Computed values

r²SCAN+rVV10 gives Cs<sub>3</sub>Ag<sub>4</sub>Cl<sub>9</sub> (R-3m) a nearest neighbours (Ag–Cl) of 2.57 Å and a nearest neighbours (Cs–Cl) of 3.45 Å. HSE06 gives Cs2YbCuCl6 (Fm-3m) a calculated least direct gap of 1.24 eV. r²SCAN+rVV10 gives LuSCl (Pmmn) an electron mass (along a) of 0.44 m_e, an electron mass (along c) of 0.89 m_e and an electron mass (along b) of 1.4 m_e. r2SCAN predicts that LaWBO6 (P21) has a distance to the next valence band of 0.00 eV. r2SCAN gives Ba<sub>3</sub>YPtRuO<sub>9</sub> (C2/m) an energy of formation of -2.41 eV/atom. r2SCAN predicts that ScMoO<sub>4</sub>F (C2/m) has a mean electron mass of 1.80 m_e. r2SCAN predicts that NbCo<sub>4</sub>B<sub>2</sub> (Cmmm) (remark: metallic, and in good metals electrons carry most of the heat) has a bulk over shear modulus of 1.74, a longitudinal sound speed of 7.35 km/s, a transverse sound speed of 4.19 km/s, a mean sound speed of 4.66 km/s, a Debye temperature of 645 K and a minimum lattice thermal conductivity of 1.9 W/(m K). r2SCAN predicts that Zr<sub>5</sub>Au<sub>3</sub>B (P6<sub>3</sub>/mcm) has a mean Bader basin volume (Zr) of 14.6 Å³, a mean Bader basin volume (Au) of 27.3 Å³ and a mean Bader basin volume (B) of 14.9 Å³.